Calculated properties

Task: estimate the AM05 result for Sc<sub>2</sub>AuCu (space group Fm-3m, no. 225).
Answer: V/N 18 Å3/atom

Task: estimate the LDA result for Mg<sub>2</sub>SnSiAs<sub>4</sub> (space group I-4, no. 82).
Answer: V/N 25 Å3/atom

Task: estimate the GGA-PBEsol result for Pb<sub>2</sub>SiO<sub>4</sub> (space group I4/mmm, no. 139) (remark: doubtful: the cell is unstable against strain in DFT).
Answer: elastic constant C<sub>11</sub> 186.3 GPa, elastic constant C<sub>12</sub> 102.6 GPa, elastic constant C<sub>13</sub> 58.69 GPa, elastic constant C<sub>33</sub> 97.61 GPa and elastic constant C<sub>44</sub> -6.21 GPa

Task: estimate the r²SCAN result for RbInW<sub>2</sub>O<sub>8</sub> (space group P-3m1, no. 164) (remark: without LO-TO splitting).
Answer: ω<sub>max</sub>(Γ) 1018 cm^-1